Calculated properties

Formula  Symmetry  Method  Result
Ba2Y(BO3)2Cl  P2_1/m  r²SCAN  average on-site harmonic force constant for barium 92 N/m; average on-site harmonic force constant for yttrium 250 N/m; average on-site harmonic force constant for boron 620 N/m; average on-site harmonic force constant for oxygen 300 N/m; average on-site harmonic force constant for chlorine 36 N/m
NaNpO2(CO3)  Pmn2_1  r²SCAN  average on-site harmonic force constant for sodium 40 N/m; average on-site harmonic force constant for neptunium 609 N/m; average on-site harmonic force constant for carbon 908 N/m; average on-site harmonic force constant for oxygen 328 N/m
BaNi2(PO4)2  R-3  r2SCAN+U  average on-site harmonic force constant for barium 72 N/m; average on-site harmonic force constant for nickel 211 N/m; average on-site harmonic force constant for phosphorus 979 N/m; average on-site harmonic force constant for oxygen 329 N/m
Ba3LaBiS6  R-3c  r2SCAN+rVV10  average on-site harmonic force constant for barium 61 N/m; average on-site harmonic force constant for lanthanum 126 N/m; average on-site harmonic force constant for bismuth 132 N/m; average on-site harmonic force constant for sulfur 74 N/m
K3BS3  P2_1/c  r2SCAN+rVV10  average on-site harmonic force constant for potassium 34 N/m; average on-site harmonic force constant for boron 280 N/m; average on-site harmonic force constant for sulfur 137 N/m
trititanium pentoxide (Ti3O5)  C2/m  r2SCAN+U  average on-site harmonic force constant for titanium 290 N/m; average on-site harmonic force constant for oxygen 204 N/m
Y2W2O7  C2/m  r2SCAN+U  average on-site harmonic force constant for yttrium 189 N/m; average on-site harmonic force constant for tungsten 442 N/m; average on-site harmonic force constant for oxygen 207 N/m
PS2  C2  r2SCAN+rVV10  average on-site harmonic force constant for phosphorus 199 N/m; average on-site harmonic force constant for sulfur 152 N/m